DFT results

crystal & symmetry & case & method & remark & result \\
\hline
γ-indium monoselenide & R3m & Mn interstitial, with the pure elements as reservoirs & HSE & a lower state may be missing; a hybrid suits this metal reservoir poorly; not checked against measurements & formation energy with Fermi level in mid gap -0.30 eV; most stable charge with Fermi level in mid gap 2 e; formation energy with Fermi level at valence band top (charge +2) -1.45 eV; formation energy with Fermi level at valence band top (charge 0) 0.73 eV \\
ordered AlSb$_{0.75}$As$_{0.25}$ & P-43m & Mn interstitial, an ordered alloy, with the pure elements as reservoirs & HSE & a lower state may be missing; a hybrid suits this metal reservoir poorly; not checked against measurements & formation energy with Fermi level in mid gap 0.69 eV; most stable charge with Fermi level in mid gap 2 e; formation energy with Fermi level at valence band top (charge +2) -0.73 eV; formation energy with Fermi level at valence band top (charge +1) 0.21 eV; formation energy with Fermi level at valence band top (charge 0) 1.62 eV \\
Si$_{2}$CN$_{4}$ (silicon carbodiimide nitride) & Aea2 & substitutional Sn impurity at the C site, with the pure elements as reservoirs & rev-vdW-DF2 with HSE06 band edges & not converged with the cell's size; not checked against measurements & formation energy with Fermi level in mid gap 3.89 eV; most stable charge with Fermi level in mid gap -1 e \\
Ga7AlAs8 & F-43m & interstitial P, an ordered alloy, with the pure elements as reservoirs & r2SCAN with HSE06 band edges & a lower state may be missing; not checked against measurements & formation energy with Fermi level in mid gap 3.40 eV; most stable charge with Fermi level in mid gap 0.00 e \\